First-principles data

Pt₂SeSTe₂, two-dimensional structure | SevenNet-0 (machine-learned potential) (remark: doubtful: the cell and its end members may not have kept one structure) | mixing energy relative to isostructural PtSeTe and PtSTe sheets: 4.241 meV atom⁻¹
Pt₄SeS₃Te₄, two-dimensional structure | PBE (remark: doubtful: it includes the strain energy of another functional's geometry) | mixing energy relative to isostructural PtSeTe and PtSTe sheets: -1.650 meV atom⁻¹